First-principles data

r2SCAN+rVV10 predicts that Ni3Te5 (C2/m) has a formation energy of -0.2 eV atom⁻¹.

r2SCAN+rVV10 gives monoclinic K3Ni2SbO6 (C2/m) a bulk elastic modulus of 116 GPa.

G0W0 from r2SCAN (with r2SCAN's spin-orbit coupling added) gives monoclinic Tl2MgSnTe4 (C2/c) a computed direct bandgap E_g,dir (G0W0 with SOC) of 0.85 eV and a smallest vertical gap minus band gap by single-shot GW including spin-orbit effects of 0.00 eV.

r2SCAN+rVV10 gives monoclinic AgRuO(PO4) (C2/c) a formation energy of -1.5 eV atom⁻¹.

r2SCAN gives the cubic MnFe5(110) surface (F-43m) a work function of 4.0 eV.

r2SCAN+rVV10 predicts that monoclinic InSbSe3 (P2_1/m) has a V/N of 26 Å^3/atom.

r2SCAN+rVV10 predicts that monoclinic CuTaF8 (P2/c) has a formation energy of -2.7 eV atom⁻¹.

r2SCAN+rVV10 predicts that hexagonal FeSc2TaS6 (P6_3/mcm) has a net spin moment of 0.0 μB per atom.

r2SCAN gives MnIrB (Amm2) a volumetric mass density of 12.43 g/cm^3, a formation energy with respect to competing phases of 71 meV atom⁻¹, a crystal binding energy relative to isolated atoms of 5.89 eV atom⁻¹ and an electronic density of states at the Fermi level N(E_F) of 0.30 per eV per atom.

r2SCAN gives cubic Hf7VPd8InSn7 (F-43m) a maximum local moment m_max of 1.72 μB, a volume magnetization μ_0M of 0.00 T and an E(lowest non-FM order) − E(FM) of -47 meV per magnetic atom.

r2SCAN predicts that RbKAg2(NO3)2F2 (Imm2) has a net spin moment of 0.0 μB per atom.

r2SCAN+rVV10 predicts that orthorhombic TiRuTeO7 (Pmn2_1) has a V/N of 13 Å^3/atom.

r2SCAN+U linear response, Monte Carlo gives orthorhombic K2Fe2TiO6 (C222_1) (transition: Néel) a Néel temperature from linear-response theory of 433 K.

r2SCAN gives LiRuO3 (R3c) a net spin moment of 0.0 μB per atom.

r2SCAN predicts that Mg3Mn2Ge2Te7 (P3m1) has a net spin moment of 0.0 μB per atom.

HSE06 gives La2CuTiO6 (P2/c) a computed E_g of 2.5 eV.

r2SCAN predicts that orthorhombic Ni3Pd5Ag (Cmmm) (remark: the magnetic order is undecided) has a net spin moment of 0.4 μB per atom.

r2SCAN+U gives triclinic Ti3SiO6 (P-1) a volumetric mass density of 4.12 g/cm^3 and a formation energy with respect to competing phases of 32 meV atom⁻¹.

r2SCAN gives the hexagonal HfW4C5(10-11) surface (P6_3/mmc) a surface energy of 3.4 J/m².

r2SCAN+U predicts that monoclinic Cu4FeTiO6 (C2/m) has a formation energy of -1.5 eV atom⁻¹.

r2SCAN+rVV10 predicts that rhombohedral Bi2Se3 (R-3m) has a shear modulus of elasticity of 20 GPa and an E of 51 GPa. When Bi2Se3 (R-3m) is measured, the Young's modulus is 70 GPa (film, on c-plane sapphire, approximate, Berkovich nanoindentation).

r2SCAN+rVV10 predicts that triclinic CuTiTeO5 (P-1) has a formation energy of -1.8 eV atom⁻¹.

r2SCAN gives clinopyroxene MgGeO3 (C2/c) a net spin moment of 0.0 μB per atom.

r2SCAN linear response predicts that trigonal Li2Fe2Ru2O9 (P-3c1) (transition: Néel) has a linear-response MFA antiferromagnetic transition temperature T_N of 1124 K, a linear-response Curie–Weiss temperature Θ_CW of -751 K, a magnon band width W_mag (linear-response method) of 289 meV and a spin-wave velocity (linear response) of 35.2 km s⁻¹.

PBEsol gives hexagonal MgVMo3N6 (P6_322) a shear modulus of elasticity of 172 GPa and an E of 423 GPa.

r2SCAN predicts that orthorhombic LaY2RhAl3Si2 (Amm2) has a volumetric mass density of 5.07 g/cm^3, a formation energy with respect to competing phases of 31 meV atom⁻¹, a crystal binding energy relative to isolated atoms of 5.04 eV atom⁻¹ and an electronic density of states at the Fermi level N(E_F) of 0.28 per eV per atom.

HSE06 predicts that orthorhombic Fe3GaO6 (Pna2_1) has a net spin moment of 0.0 μB per atom.

r2SCAN+rVV10 predicts that trigonal FeNb3Se8 (P-3m1) has a net spin moment of 0.0 μB per atom.

r2SCAN gives monoclinic Ba5C2F2 (Cm) (remark: the magnetic order is undecided) a net spin moment of 0.0 μB per atom.

r2SCAN+rVV10 gives monoclinic BiIr2O7 (P2/c) a volumetric mass density of 10.27 g/cm^3, a formation energy with respect to competing phases of 42 meV atom⁻¹, a crystal binding energy relative to isolated atoms of 4.69 eV atom⁻¹ and an electronic density of states at the Fermi level N(E_F) of 0.52 per eV per atom.

r2SCAN+rVV10 gives orthorhombic SrCaMoO5 (P2_12_12_1) a volumetric mass density of 4.52 g/cm^3, a formation energy with respect to competing phases of 15 meV atom⁻¹ and a crystal binding energy relative to isolated atoms of 5.96 eV atom⁻¹.

r2SCAN+U predicts that NiSnO3 (R-3) has a computed smallest direct band-gap energy E_g,dir of 2.46 eV.